Computed values

compound & space group & case & method & remark & result \\
\hline
cubic cadmium telluride & - & vacant cadmium site, charge -2, atom: Te with 3 Cd at 2.78 Å, 2.6 Å from the defect & r2SCAN ΔSCF & such values missed their lab check, which had only other elements & Te 3d binding energy shift with respect to the pristine bulk -0.97 eV; Te 3d initial-state CLS vs. defect-free bulk -0.97 eV; final-state contribution to the Te 3d core-level shift relative to the perfect crystal 0.00 eV \\
oxygen vacancy in amorphous In–Mg–O (In:Mg = 5:1) & - & average over 11 sites with 3 In + 1 Mg around the O site, E$_F$ at the CBM, relative to ½O$_2$ & HSE06 & a learned potential made the glass; not checked against measurements; some of its traps are shallow in r2SCAN, and may ionise in a larger cell & E^f (q = 0) 3.43 eV \\
amorphous LaAlO3 & - & one H2O molecule, at one cell's lowest site, centred 2.27 Å from the nearest atom of the undisturbed glass, closest contact H to O 1.53 Å & r2SCAN+rVV10 & not checked against measurements; a learned potential made the glass; for the intact gas, which may also react with the glass & solution energy (relative to the free gas, negative if bound) -1.06 eV; zero-point correction to the dissolution energy 0.11 eV \\
α-aluminum oxide & R$\bar{3}$c & carbon–yttrium defect pair (C$_{\mathrm{Al}}$–Y$_{\mathrm{Al}}$), charge +2, spin 1/2, about C1 symmetry, nucleus: Al with 6 O at 1.81 to 2.01 Å, 2.01 Å from the atom with the most spin & HSE06 & the isotropic part lacks core polarization & smallest-magnitude principal component of A(²⁷Al) -9.86 MHz; intermediate-magnitude principal component of A(²⁷Al) -12.0 MHz; largest-magnitude principal value of the ²⁷Al hyperfine tensor -12.5 MHz \\
MoN (molybdenum mononitride) & Pnma & iridium diffusion by exchange with a vacancy, Mo-site substitution plus Mo vacancy, b < c < a cell convention & RPBE on r2SCAN geometries & the same calculation in r2SCAN missed its lab check; the perfect host can distort, which makes this less sure & Q at fixed vacancy concentration 2.17 eV \\
C (carbon) & Fd$\bar{3}$m & aluminum–tin defect pair (Al$_{\mathrm{C}}$–Sn$_{\mathrm{C}}$), global-minimum configuration found for each charge state & HSE06 & - & lowest eigenvalue of the elastic dipole tensor in charge state +1, with the Fermi level at the VBM (positive for lattice expansion) 35.5 eV; elastic dipole tensor, middle principal component, q = +1, E$_F$ at VBM, positive if the defect expands the lattice 79.3 eV; largest principal value of the elastic dipole tensor in charge state +1 with the Fermi level at the VBM (positive for lattice expansion) 79.3 eV \\
Ni(111) (clean surface) & - & ordered monolayer of the thiol C6H6S (R-SH → RS* + ½ H2, R = phenyl), molecules packed at 4.81 per nm², 2 to a cell & r2SCAN+rVV10 on rev-vdW-DF2 geometries & not checked against measurements & reaction energy per molecule relative to the uncoated surface and gas-phase molecules (negative = favorable) -2.11 eV; φ (uncoated substrate) 5.03 eV \\
zincblende indium(III) phosphide & F$\bar{4}$3m & phosphorus–silicon defect pair (P$_{\mathrm{In}}$–Si$_{\mathrm{In}}$), charge +2, spin 1/2, about Cs symmetry, nucleus: Si with 4 P at 2.28 to 2.30 Å, part of the defect, 2.28 Å from the atom with the most spin & PBEsol on HSE06 geometries & - & spin density integrated over the atom's Voronoi cell 0.045 electrons \\
α-cristobalite SiO2(101) with 4.9 single silanols per nm² & - & band of the Si-O stretch of OH bonded to Si (mixed with the bend of OH bonded to Si; the lower in wavenumber of 2 such; one mode per cell) at the reacting site after the step O-HfCl3* + H2O → O-HfCl2(OH)* + HCl (earlier: HfCl4 binds at O-H and loses Cl as HCl), 1.6 nm² cell & PBEsol & such values missed their lab check in r2SCAN+rVV10; the product may have lower forms & ω$_{harm}$ 935 cm^-1 \\
amorphous Ga-Zn oxide (Ga:Zn = 2:1) & - & O atom (bonded to 1 Ga and 3 Zn at 1.92 to 2.16 Å), defect-free, quenched sample 4 & HSE06 on r2SCAN geometries & such values missed their lab check; a learned potential made the glass; the sign means little, as η is near 1 & C_Q (e²qQ/h) of ¹⁷O 1.56 MHz \\
amorphous In-Ga-Zn oxide (In:Ga:Zn = 2:1:2) & - & H atom (of a hydroxyl; nearest O at 0.981 and 2.99 Å; its O has In at 2.16 Å (which has 5 O), In at 2.22 Å (5 O), Zn at 2.33 Å (5 O); H at 1.68 Å) at two interstitial H from a split H2 (charge 0; as one H on metal and a hydroxyl; the metals nearest to either H are Zn at 1.6 Å, In at 2.7 Å, In at 2.8 Å, Zn at 2.8 Å and In at 3.1 Å) & r2SCAN & such values missed their lab check, which had only other elements; a learned potential made the glass & ²H quadrupole coupling constant C_Q 0.255 MHz; quadrupolar asymmetry 0.04 \\
reaction Ru(acac)2(CO)2* + O* → Ru(acac)(CO)2* + CH3C(O)2CHC(CH3)O* on Ru(0001) & - & acac: acetylacetonate & harmonic transition-state theory on RPBE//rev-vdW-DF2 & a ligand is bound by another atom than usual; only an estimate, as no saddle converged & log10 k$_b$ (s⁻¹ per site, unit coverages) at 300 °C 8.4 \\